{"compound": "amorphous In-Ga-Zn oxide (In:Ga:Zn = 1:1:4)", "system": "O atom (bonded to 1 In, 1 Ga and 2 Zn; 3.82 Å from the defect) at an O vacancy holding one H (charge +1; as H on metal; the missing O was bonded to 2 Ga and 2 Zn; nearest metals Ga at 1.8 Å, Ga at 1.9 Å, Zn at 2.5 Å, Zn at 2.7 Å and Zn at 3.3 Å)", "method": "r2SCAN", "remark": "not checked against measurements; a learned potential made the glass; includes a lasting rearrangement of the glass; without the cell's charged background, about 0.2 eV higher per unit of positive charge; with the core hole its sign may differ", "initial-state O 1s binding-energy shift (relative to its element's mean in the defect-free film) [eV]": 0.25, "initial-state O 1s binding-energy shift (relative to the same atom without the defect) [eV]": -0.19}
{"compound": "zinc-blende BP", "space_group": "F-43m", "system": "Ir on B's site", "method": "DD-RSH-CAM", "remark": "spin-orbit coupling matters here, and is left out; less sure for a partly filled d or f shell", "transition level above valence band (+2/+1) [eV]": 0.34, "transition level below conduction band (+2/+1) [eV]": 1.62, "transition level above valence band (+1/0) [eV]": 0.85, "transition level below conduction band (+1/0) [eV]": 1.10}
{"compound": "hydrogen interstitial (H_i) in a-In-Hf-Zn-O with In:Hf:Zn = 3:1:2", "system": "145-atom cell, configuration 3", "method": "HSE06 + transition-state theory with r2SCAN prefactors", "remark": "a learned potential made the glass; the activation energy is too high, to judge by measurements on In-Ga-Zn oxides", "activation energy of the defect's diffusivity (charge +1, 100 to 400 °C) [eV]": 1.25, "log10 of the diffusivity's Arrhenius prefactor in cm²/s (charge +1, 100 to 400 °C)": -1.6}
{"compound": "alpha-Al2O3", "space_group": "R-3c", "system": "interstitial Au, charge 0, spin 1/2, about C1 symmetry, nucleus: Al with 5 O at 1.77 to 2.10 Å, 2.41 Å from the atom with the most spin", "method": "r2SCAN on HSE06 geometries", "remark": "this charge is never the stable one; the isotropic part lacks core polarization", "isotropic ²⁷Al hyperfine coupling a [MHz]": 83.3, "axial ²⁷Al hyperfine coupling b (A∥ = a + 2b) [MHz]": 5.34}
{"compound": "perovskite SrHfO3 supercell of 8 formula units with 1 Sr vacancy and 1 O vacancy", "system": "lowest-energy configuration found, zero stress, space group Pm, pseudocubic axes with a ≤ b ≤ c", "method": "LDA", "remark": "the same calculation in r2SCAN+rVV10 missed its lab check", "soft-mode share of the ionic permittivity along c": 0.16}
{"compound": "amorphous oxide with a metal composition of In:Ga:Zn = 2:1:2", "system": "Ga atom (bonded to 5 O; 2.75 Å from the defect) at an O vacancy with one H 3.2 Å away (charge -1; as H on metal; the missing O was bonded to 1 In, 1 Ga and 2 Zn; the metals nearest to the vacant site are Ga at 1.5 Å, In at 1.9 Å, Zn at 2.2 Å, In at 3.0 Å and In at 3.6 Å)", "method": "r2SCAN", "remark": "not checked against measurements; a learned potential made the glass; metals trap two of the electrons, and in HSE06 such forms are almost never as stable as charge +1; without the cell's charged background, about 0.2 eV higher per unit of positive charge; with the core hole its sign may differ", "initial-state Ga 1s binding-energy shift (relative to its element's mean in the defect-free film) [eV]": 0.07, "initial-state Ga 1s binding-energy shift (relative to the same atom without the defect) [eV]": 0.33}
{"compound": "bare θ-TaN(0001), ending in Ta", "system": "surface Ta atom (bonded to 3 N, and to 2 C and Mo of the adsorbate; level with the adsorbate-free surface's top heavy atom) beside reacted Mo(CO)6 (split into C5MoO5 (on Ta) and CO (on Ta)), adsorbate coverage of 1.12 per nm²", "method": "r2SCAN+rVV10", "remark": "the surface is metastable, as it has a lower form; other products may be lower", "shortest bond length Ta-N [Å]": 2.22, "longest bond length Ta-N [Å]": 2.27, "shortest bond length Ta-C (to the adsorbate) [Å]": 2.02, "longest bond length Ta-C (to the adsorbate) [Å]": 2.22, "bond length Ta-Mo (to the adsorbate) [Å]": 2.77}
{"compound": "α-gallium mononitride", "system": "Ir substitutional on Ga (IrGa), charge +2, atom: Ga with 4 N at 1.92 to 2.02 Å, 3.2 Å from the defect", "method": "r2SCAN ΔSCF", "remark": "such values missed their lab check, which had only other elements", "core-level Ga 2p binding-energy shift (relative to the perfect crystal) [eV]": 0.84, "initial-state part of the Ga 2p shift (relative to the perfect crystal) [eV]": 0.93, "final-state (screening) part of the Ga 2p shift (relative to the perfect crystal) [eV]": -0.09}
{"compound": "InAlP2", "space_group": "No. 115", "system": "Ce substitutional on Al (CeAl)", "method": "HSE06", "remark": "not checked against measurements", "only stable charge [e]": 0.00}
{"compound": "pristine Al(111) after an uptake of 7.3 O atoms nm⁻²", "system": "recoil ejection of AlO from the surface, outward normal recoil on the AlO moiety as a whole, bridging ligands shared with neighbours included, surface coordination 8 Al-Al/1 Al-O/2 O-Al, Al 0.70 Å down from the highest atom, 0.83 nm² surface cell, 0 K, 11.66 eV, one trajectory, ejecta defined as the kicked atoms with ligands still bound, less any that have separated", "method": "r2SCAN molecular dynamics", "rise of the departing fragment (at 72.67 fs) [Å]": 3.53, "rise of the departing fragment (at 96.2 fs) [Å]": 4.00, "rise of the departing fragment (at 123.93 fs) [Å]": 4.51, "rise of the departing fragment (at 159.97 fs) [Å]": 5.01}
{"compound": "SiH2Cl2* → SiH2Cl* + Cl*, Ni/Si-terminated NiSi(111), 1.3 iPr-amd nm⁻² precoverage", "system": "1.54 nm² cell, iPr-amd: N,N'-diisopropylacetamidinate", "method": "r2SCAN+rVV10//rev-vdW-DF2", "remark": "not checked against measurements", "reaction energy (each species adsorbed separately) [eV]": -1.38}
{"compound": "clean Co(0001)", "system": "ordered monolayer of the phosphonic acid C18H39O3P (R-PO(OH)2 → RPO3H* + ½ H2, R = octadecyl), surface density 3.81 molecules per nm², 1 in each cell", "method": "rev-vdW-DF2", "number of gauche bonds in the tails [per cell]": 0, "mean number of bonds to the surface [per molecule]": 3, "mean bond length from the molecule's O to the surface's Co [Å]": 2.12}
{"compound": "peracetic-acid-mediated oxidation of the Si-C linkage of Si(OH)F2-CH3 (cluster model of low-k OSG) in water", "system": "stepwise oxidative pathway, 1 M etchant, 3 added explicit waters", "method": "ωB97M-V/SMD//B3LYP-D4", "remark": "this method missed its lab check; probably too high, as this functional overestimates saddles with a long O-O bond", "electronic energy of the second transition state relative to the separated reactants (C-O forms, Si-C breaks and O-O breaks) [kJ/mol]": 77.6}
{"compound": "one Cs atom on free-standing monolayer 1T-PtSe2 with one Pt vacancy", "method": "rev-vdW-DF2 on r2SCAN+rVV10 geometries", "remark": "not checked against measurements", "barrier to pass through the sheet from where it lands (from above) [eV]": 2.15, "barrier to pass through the sheet from where it lands (from below) [eV]": 2.42}
{"compound": "rhombohedral barium metatitanate", "system": "interstitial W (W_{i})", "method": "r2SCAN with HSE06 band edges", "remark": "a lower state may be missing; an unsure finite-size correction; the guest may have taken a host atom's site; such peaks were too low in GaN", "emission peak if radiative (hole capture at charge +5) [eV]": 1.53}
{"compound": "AlF3", "system": "recoiling F atom, α-AlF3 structure, bonded to 2 Al, 176-atom cell at 0 K, kicked along [-0.58 -0.37 0.94 1], 82° from pointing at a bonded neighbour, on a line that passes 0.9 Å from the F atom 2.8 Å ahead, one trajectory after a recoil of 18.8 eV", "method": "r2SCAN molecular dynamics", "potential energy over the perfect crystal's (at 30.89 fs) [eV]": 10.75, "potential energy over the perfect crystal's (at 44.8 fs) [eV]": 12.24, "potential energy over the perfect crystal's (at 69.83 fs) [eV]": 12.81, "potential energy over the perfect crystal's (at 101.85 fs) [eV]": 11.47, "potential energy over the perfect crystal's (at 152.94 fs) [eV]": 11.02, "potential energy over the perfect crystal's (at 226.49 fs) [eV]": 10.11}
{"compound": "3C-carborundum", "system": "Co substitutional on Si (CoSi), 3C polytype, charge 0, spin 1/2, about Cs symmetry, nucleus: Si with 4 C at 1.88 to 1.90 Å, 3.08 Å from the atom with the most spin, mean of 2 alike, the higher in isotropic coupling's size of 2 such", "method": "DD-PBE0 on HSE06 geometries", "remark": "the isotropic part lacks core polarization", "isotropic ²⁹Si hyperfine coupling a [MHz]": -8.29, "axial ²⁹Si hyperfine coupling b (A∥ = a + 2b) [MHz]": -0.55}
{"compound": "elementary step H2O2_ad → 2 OH_ad on Ir(111) with a Cl precoverage of 7.8 × 10¹⁴ atoms/cm²", "system": "1.03 nm² of surface per periodic cell", "method": "rev-vdW-DF2", "remark": "this method missed its lab check on clean surfaces' barriers; the saddle has no imaginary mode on a rigid slab; the layer rearranges into a higher form than its reference, and a lower one may exist; the search may have missed a lower arrangement of the layer; any barrier to entering the layer is left out; the saddle is mainly another motion than the bond's breaking", "energy of the transition state relative to the gas-phase reactant [eV]": -0.41}
{"compound": "c-diindium trioxide", "system": "interstitial N (N_{i}), spin magnetic moments of 1 and 0 μB in charge states +4 and +3, respectively, metastable in charge state +3", "method": "r2SCAN", "remark": "the same atoms are lower as another defect; one charge would lose its carrier to a band; the host also self-traps holes; such energies were too low in their lab check", "vertical photoionization energy (hole release from charge +4) [eV]": 1.14}
{"compound": "interface model 2 of SiO2 on Si(001)", "system": "Si dangling bond (backed by three Si, a centre of the Pb family) near the interface, 1.1 Å into the Si from interface 1, total charge -1, reaction: Si-H → H in one of that atom's back bonds", "method": "r2SCAN", "remark": "one path at one site in one model; a carrier stays in the bands, so the reacting atoms have another charge; only H's modes are counted, with one too many at the saddle; the same calculation in HSE06 missed its lab check", "zero-point correction to the forward barrier (with hydrogen) [eV]": -0.027, "zero-point correction to the forward barrier (with deuterium) [eV]": -0.019, "zero-point correction to the reverse barrier (with hydrogen) [eV]": -0.004, "zero-point correction to the reverse barrier (with deuterium) [eV]": -0.003, "zero-point correction to the reaction energy (with hydrogen) [eV]": -0.023, "zero-point correction to the reaction energy (with deuterium) [eV]": -0.016}
{"compound": "wurtzite BeO", "space_group": "P63mc", "system": "La on Be's site, charge +1, no free-carrier scattering, 1e20 defects/cm³", "method": "PBEsol (partly with r2SCAN force constants) + T-matrix and Boltzmann transport", "remark": "the same calculation in r2SCAN missed its lab check on dopants that give free carriers", "mean phonon-defect scattering rate from the mass change alone (3 THz) [ns⁻¹]": 53, "mean phonon-defect scattering rate from the mass change alone (4 THz) [ns⁻¹]": 740, "mean phonon-defect scattering rate from the mass change alone (6 THz) [ns⁻¹]": 99, "mean phonon-defect scattering rate from the mass change alone (8 THz) [ns⁻¹]": 51, "mean phonon-defect scattering rate from the mass change alone (12 THz) [ns⁻¹]": 54, "mean phonon-defect scattering rate from the mass change alone (16 THz) [ns⁻¹]": 68}
{"compound": "reaction MoO2Cl2(g) + 4 CH3OH(g) → Mo(s) + 4 CO(g) + 5 H2(g) + 2 HCl(g) + 2 H2O(g)", "method": "CCSD(T) with measured sublimation enthalpies", "reaction enthalpy at 298 K [eV]": 3.08}
{"compound": "reaction Rh(acac)(cod)* → Rh(CH3C(O)CHC(CH2)O)(cod)* + H* on Rh(111) precovered with 11.4 Al per nm²", "system": "1.57 nm² cell, acac: acetylacetonate, cod: 1,5-cyclooctadiene", "method": "harmonic transition-state theory on RPBE//rev-vdW-DF2", "remark": "a bond is so stretched that an adsorbate may be little more than its pieces; the layer has a lower arrangement that the search missed; the surface itself rearranges; the search may have missed a lower arrangement of the layer; may be too fast, as any rise to the separated fragments isn't counted", "log10 of the forward rate constant in s⁻¹ (200 °C)": -0.9, "log10 of the forward rate constant in s⁻¹ (300 °C)": 1.5, "log10 of the forward rate constant in s⁻¹ (400 °C)": 3.2}
{"compound": "In-Ga-O in the amorphous phase (In:Ga at. ratio 1:5)", "system": "O atom (bonded to 1 In and 2 Ga at 1.84 to 2.13 Å), quenched structure 5, no defects", "method": "LAK on r2SCAN geometries", "remark": "such values missed their lab check; a learned potential made the glass", "quadrupole coupling C_Q of ¹⁷O [MHz]": 5.14}